Computed values

ZnMgO2(11-20) surface (P3m1) (8.2 Å thick) was studied in PBEsol, where its γ_surf equals 1.2 J/m^2. NiFe2Ru(110) surface (P4/mmm) (4.2 Å thick) was studied in AM05 (remark: doubtful: it includes the strain energy of another functional's geometry), where its γ_surf equals 2.6 J/m^2. Within PBE, VNb(010) surface (Cmmm) (9.3 Å thick) is found to have a γ_surf of 2.1 J/m^2. WSiGe(010) surface (Pmmn) (16.1 Å thick) was studied in r2SCAN (remark: doubtful: it includes the strain energy of another functional's geometry), where its γ_surf equals 2.1 J/m^2. The (010) surface of NbVO5 (Cm) (5.6 Å film) was studied in LDA (remark: doubtful: it includes the strain energy of another functional's geometry), where its γ_surf equals 0.8 J/m^2. Within PBEsol, the (010) surface of InGaAlAs3 (Imm2) (4.2 Å film) (remark: doubtful: it includes the strain energy of another functional's geometry) is found to have a γ_surf of 0.5 J/m^2. Within PET-OMat-S (machine-learned potential), L12 Co3Ti(111) surface (Pm-3m) (4.1 Å thick) is found to have a γ_surf of 2.2 J/m^2. NaH(001) surface (Fm-3m) (12.0 Å thick) was studied in PET-MAD-S 1.6+D3(BJ) (machine-learned potential), where its γ_surf equals 0.4 J/m^2. The (101) surface of Na4SSe (P4/mmm) (15.3 Å film) was studied in SevenNet-l3i5 (machine-learned potential), where its γ_surf equals 0.2 J/m^2. Within PET-MAD-S 1.6 (machine-learned potential), Pt2GeSi(010) surface (P21/m) (3.7 Å thick) is found to have a γ_surf of 1.0 J/m^2. Within r2SCAN, MoAs2(100) surface (C2/m) (11.8 Å thick) is found to have a γ_surf of 1.2 J/m^2. Within MACE-MPA-0 (machine-learned potential), SnCu3(100) surface (Pmmn) (8.7 Å thick) is found to have a γ_surf of 0.8 J/m^2. Within vdW-DF-C09, TiGeSi(010) surface (Imm2) (5.2 Å thick) (remark: doubtful: it includes the strain energy of another functional's geometry) is found to have a γ_surf of 2.0 J/m^2. Within PBE, the (10-10) surface of Al5GaAs6 (P31m) (6.1 Å film) is found to have a γ_surf of 0.7 J/m^2. The (010) surface of MoP2 (Cmc21) (11.1 Å film) was studied in r2SCAN, where its γ_surf equals 1.4 J/m^2. The (100) surface of gamma-TiCu (P4/nmm) (9.2 Å film) was studied in PBE (remark: doubtful: it includes the strain energy of another functional's geometry), where its γ_surf equals 2.0 J/m^2. Within PBEsol, RuWO4(010) surface (Cmmm) (6.8 Å thick) is found to have a γ_surf of 1.2 J/m^2. B1 InN(001) surface (18.6 Å thick) was studied in SevenNet-l3i5 (machine-learned potential), where its γ_surf equals 0.6 J/m^2. Within PBEsol, thortveitite-type In2Si2O7(110) surface (15.6 Å thick) is found to have a γ_surf of 0.9 J/m^2. Within PBE, NiRuGe2(110) surface (P4/mmm) (6.4 Å thick) is found to have a γ_surf of 0.9 J/m^2. Within PBE, zinc-blende CdSe(110) surface (12.9 Å thick) (remark: doubtful: it includes the strain energy of another functional's geometry) is found to have a γ_surf of 0.3 J/m^2. wurtzite AlP(11-20) surface (P63mc) (15.5 Å thick) was studied in SevenNet-l3i5 (machine-learned potential), where its γ_surf equals 0.8 J/m^2. cubic AlN(110) surface (F-43m) (4.6 Å thick) was studied in PBE, where its γ_surf equals 2.3 J/m^2. Within SevenNet-l3i5 (machine-learned potential), the (110) surface of rock-salt SnSe (Fm-3m) (8.4 Å film) is found to have a γ_surf of 0.2 J/m^2. Within PBEsol, monoclinic TiO(100) surface (9.7 Å thick) is found to have a γ_surf of 2.5 J/m^2. Within LDA, rock-salt ScN(001) surface (Fm-3m) (6.7 Å thick) (remark: doubtful: it includes the strain energy of another functional's geometry) is found to have a γ_surf of 1.5 J/m^2. ZnSrO2(001) surface (Pnma) (11.3 Å thick) was studied in PBEsol, where its γ_surf equals 1.0 J/m^2. Within MACE-MPA-0 (machine-learned potential), C54-TiSi2(010) surface (10.2 Å thick) is found to have a γ_surf of 2.0 J/m^2. Within PBEsol, the (001) surface of ScAlO3 (C2/m) (11.5 Å film) (remark: doubtful: it includes the strain energy of another functional's geometry) is found to have a γ_surf of 1.7 J/m^2. In2BAs3(100) surface (Imm2) (9.8 Å thick) was studied in PBEsol, where its γ_surf equals 0.4 J/m^2. Within PET-OMat-S (machine-learned potential), AlGaNAs(11-20) surface (R3m) (5.3 Å thick) is found to have a γ_surf of 0.4 J/m^2. Within PBEsol, the (100) surface of Li2CaSiO4 (I-42m) (10.1 Å film) is found to have a γ_surf of 1.0 J/m^2.